potassium hexafluoroiridate(V), (11-20) film, about 8 Å thick, orientation given in the ordered crystal's axes, with chlorine in place of the outermost fluorine
functional: optPBE-vdW
electron work function: 6.92 eV

Br₄FeMn [R-3m, rhombohedral], substitutional tellurium impurity at the bromine site (next to 3 Mn), 1-in-16 replacement
functional: r²SCAN+rVV10
net μ_spin per cell: 35.06 Bohr magnetons
maximum spin magnetic moment on a single atom: 4.592 Bohr magnetons

RhGa4 [P-421c], (001) surface, 13.0 Å film
functional: OFR2
density of electronic states g(E) within roughly 0.2 eV on either side of the Fermi level: 0.295 states/eV per atom

S₂SeY₄ [R-3m, rhombohedral], (11-20) face, 7.7 Å thick
functional: r²SCAN
surface energy γ: 1.10 J m⁻²

Ge₃Mo₅Si₃Ti₅ [Cm, monoclinic]
functional: r²SCAN
density of electronic states g(E) within roughly 0.4 eV on either side of the Fermi level: 0.529 states/eV per atom

In5AlAs2Sb4 [P1]
functional: HSE
computed highest occupied to lowest unoccupied eigenvalue gap: 0.180 eV

Co₂Cu₄GeO₁₀Si [Cm, monoclinic]
functional: GGA-PBEsol
remark: doubtful
ΔHf: -1.12 eV per atom

CrHf₂N₄Ti₂ [Cm, monoclinic]
functional: HSE
density of electronic states g(E) within roughly 0.4 eV on either side of the Fermi level: 0.303 states/eV per atom
spin polarisation of the electronic states near the Fermi level: -17.78 %
maximum spin magnetic moment on a single atom: 2.557 Bohr magnetons

Ni₇Sn [Fm-3m, cubic], substitutional cobalt impurity at the nickel site (next to 12 Ni), 1-in-28 replacement
functional: MACE-MPA-0 (machine-learned potential)
substitution energy E_sub: -0.03 eV

Ruddlesden–Popper Ba₃O₇Sn₂, substitutional bismuth impurity at the tin site, 1-in-4 replacement
functional: MS1
remark: doubtful: it includes the strain energy of another functional's geometry
substitution energy E_sub: 2.79 eV

beryllium telluride [F-43m, cubic]
functional: HSE
computed largest energy gap near the Fermi level: 2.787 eV
computed highest occupied to lowest unoccupied eigenvalue gap: 2.787 eV
expt.: band gap = 2.8 eV

MoTaW₂ [Immm, orthorhombic], (010) face, 4.5 Å thick
functional: HSE
computed bandgap: 0.00 eV

Ba2MgAu4Si3 [P-4m2], Al substituting for Si (4-fold site), 1 in 12
functional: GGA-PBEsol
density of electronic states g(E) within roughly 0.4 eV on either side of the Fermi level: 0.436 states/eV per atom

Cu₂Nb [P6₃/mmc, hexagonal]
functional: PET-MAD-S 1.6 (machine-learned potential)
lowest Γ-point phonon frequency excluding acoustic modes (imaginary reported as negative): 94.30 cm⁻¹

LaPtAlSi2 [I4mm], neutral La interstitial, 45-atom cell, from the pure elements
functional: r²SCAN-L
remark: doubtful: it includes the strain energy of another functional's geometry
ΔEf: 4.15 eV

AgAs₈Cu₁₅Sr₄ [Cm, monoclinic]
functional: HSE12s
density of electronic states g(E) within roughly 0.4 eV on either side of the Fermi level: 0.142 states/eV per atom